Computed values

1. orthorhombic AuLi7N2 (Cmmm, orthorhombic), neutral vacancy on the N sublattice, 40-atom cell, chemical potentials of the pure elements: DFT (PBEsol) (remark: doubtful) formation energy 1.27 eV
2. Zr-Pd compound Zr<sub>3</sub>Pd<sub>5</sub> (P4/mmm), neutral zirconium antisite on the palladium site (site 2 of 3), 32-atom cell, Zr-rich growth conditions: HSE06 hybrid DFT (remark: doubtful: it includes the strain energy of another functional's geometry) formation energy 1.41 eV
3. tin selenide (Sn<sub>2</sub>Se<sub>3</sub>) (R-3m), neutral interstitial tin, 35-atom cell, Sn-rich growth conditions: GAM (remark: doubtful: it includes the strain energy of another functional's geometry) formation energy 1.95 eV
4. titanium niobium carbide (TiNb<sub>4</sub>C<sub>4</sub>) (I4/m), neutral titanium-site vacancy, 36 atoms per supercell, pure elements as reference: DFT (PBEsol) formation energy 4.07 eV
5. barium cadmium antimonide (Ba<sub>2</sub>CdSb<sub>2</sub>) (Cmc2<sub>1</sub>), neutral interstitial barium, 30 atoms per supercell, pure elements as reference: DFT-LDA (remark: doubtful: it includes the strain energy of another functional's geometry) formation energy 0.37 eV
6. Mg14InSn (P4/mmm), neutral N interstitial, 32-atom cell, from the pure elements: DFT-LDA (remark: doubtful: it includes the strain energy of another functional's geometry) formation energy -2.03 eV
7. magnesium rhodium nickel nitride (MgRh<sub>2</sub>NiN) (P4/mmm), neutral magnesium-site vacancy, 30 atoms per supercell, pure elements as reference: r2SCAN+rVV10 formation energy 2.63 eV
8. ScHf4N5 (R-3m), neutral Hf vacancy (site 1 of 2), 30-atom cell, from the pure elements: PET-MAD-S 1.6 (machine-learned potential) formation energy 1.68 eV
9. Ag3O (P-31m), neutral Ag vacancy, 24-atom cell, O-rich: HSE06 hybrid DFT (remark: doubtful: it includes the strain energy of another functional's geometry) formation energy 1.61 eV
10. La<sub>8</sub>SnSb<sub>3</sub>Te<sub>4</sub> (R-3m), neutral antimony antisite on the tellurium site (site 1 of 2), 32 atoms per supercell, pure elements as reference: r2SCAN+SOC (remark: doubtful: it includes the strain energy of another functional's geometry) formation energy 0.66 eV
11. scandium tin germanide (Sc<sub>6</sub>Sn<sub>2</sub>Ge) (P31m), neutral tin antisite on the scandium site (12-fold site), 27 atoms per supercell, pure elements as reference: DFT (PBEsol) formation energy 0.11 eV
12. Sr-Ag-Zn compound SrAg<sub>2</sub>Zn (R-3m), neutral interstitial carbon atom, 32 atoms per supercell, pure elements as reference: HSE06 hybrid DFT (remark: doubtful: it includes the strain energy of another functional's geometry) formation energy 3.21 eV
13. Hf-Rh-Ni-Ga compound Hf<sub>3</sub>Rh<sub>2</sub>NiGa<sub>3</sub> (P31m), neutral gallium antisite on the hafnium site, 27 atoms per supercell, pure elements as reference: vdW-DF3-opt1 (remark: doubtful: it includes the strain energy of another functional's geometry) formation energy 1.50 eV
14. Ca-Mg-Pd compound CaMg<sub>11</sub>Pd (P-1), neutral interstitial helium atom, 26 atoms per supercell, pure elements as reference: DFT (PBEsol) formation energy 1.33 eV
15. magnesium indium manganese sulfide (Mg<sub>2</sub>In<sub>3</sub>MnS<sub>8</sub>) (R-3m), neutral magnesium-site vacancy, 28 atoms per supercell, pure elements as reference: DFT (PBEsol) formation energy 3.30 eV
16. tantalum ruthenium cobalt silicide (Ta<sub>2</sub>RuCoSi<sub>2</sub>) (R-3m), neutral interstitial ruthenium, 24 atoms per supercell, pure elements as reference: MACE-MPA-0 (machine-learned potential) formation energy -1.24 eV
17. ordered PbSe<sub>0.375</sub>Te<sub>0.625</sub> (Pmm2), neutral tellurium-site vacancy (site 1 of 3), 32 atoms per supercell, pure elements as reference: HSE06 hybrid DFT formation energy 2.19 eV
18. lanthanum indium germanide (La<sub>3</sub>In<sub>4</sub>Ge) (I4/mcm), neutral indium antisite on the lanthanum site (10-fold site), 32 atoms per supercell, pure elements as reference: DFT (PBEsol) formation energy 2.47 eV
19. MgZrCu4 (F-43m), neutral Mg vacancy, 24-atom cell, from the pure elements: PET-OMAD-S (machine-learned potential) formation energy 1.81 eV
20. ordered Mg<sub>0.125</sub>Zn<sub>0.875</sub>S<sub>0.5</sub>Se<sub>0.5</sub> (P1), neutral interstitial selenium, 32 atoms per supercell, pure elements as reference: DFT-LDA (remark: doubtful: it includes the strain energy of another functional's geometry) formation energy 1.65 eV
21. BaIr2BP (I4mm), neutral P vacancy, 25-atom cell, from the pure elements: r2SCAN+SOC (remark: doubtful: it includes the strain energy of another functional's geometry) formation energy 2.87 eV
22. GaGeSb (R-3m), neutral gallium antisite on the antimony site, 24 atoms per supercell, pure elements as reference: PET-OMat-S (machine-learned potential) formation energy 0.86 eV
23. Mo7Ag (P4/mmm), neutral Ag-on-Mo antisite (site 3 of 3), 32-atom cell, Ag-rich: r2SCAN meta-GGA formation energy 1.93 eV
24. lanthanum palladium copper germanide (La<sub>2</sub>PdCu<sub>3</sub>Ge<sub>4</sub>) (P-4m2), neutral copper-site vacancy (5-fold site), 30 atoms per supercell, pure elements as reference: r2SCAN+SOC (remark: doubtful: it includes the strain energy of another functional's geometry) formation energy 0.95 eV
25. RuPd<sub>5</sub>GeSi<sub>2</sub> (Amm2), neutral germanium antisite on the palladium site (site 3 of 3), 36 atoms per supercell, pure elements as reference: HSE06 hybrid DFT (remark: doubtful: it includes the strain energy of another functional's geometry) formation energy 0.48 eV
26. delta-LiAlO<sub>2</sub>, neutral aluminum-site vacancy, 40 atoms per supercell, pure elements as reference: AM05 (remark: doubtful: it includes the strain energy of another functional's geometry) formation energy 11.90 eV
27. tantalum niobium tungsten selenide (TaNb<sub>2</sub>WSe<sub>8</sub>) (Pmm2), neutral interstitial tantalum, 24 atoms per supercell, pure elements as reference: rVV10 formation energy 0.12 eV
28. MnRhAsO (P4/nmm), neutral interstitial nitrogen atom, 32 atoms per supercell, pure elements as reference: r2SCAN meta-GGA formation energy 2.75 eV
29. Y<sub>4</sub>SiSeS<sub>2</sub> (P2/m), neutral sulfur-site vacancy (site 1 of 2), 32 atoms per supercell, pure elements as reference: PET-MAD-S 1.6 (machine-learned potential) formation energy 4.83 eV
30. Sr<sub>2</sub>Cu<sub>4</sub>GeAs<sub>3</sub> (P-4m2), neutral interstitial nitrogen atom, 30 atoms per supercell, pure elements as reference: MS-B86bl (remark: doubtful: it includes the strain energy of another functional's geometry) formation energy 1.40 eV
31. La-Pt-Zn compound La<sub>6</sub>PtZn<sub>5</sub> (C2/m), neutral platinum antisite on the zinc site (next to 8 La), 36 atoms per supercell, pure elements as reference: DFT (PBEsol) formation energy -1.66 eV
32. Ba2Zn4Ga3Ge (C222), neutral Ge-on-Ga antisite (5-fold site), 30-atom cell, from the pure elements: r2SCAN meta-GGA formation energy -0.34 eV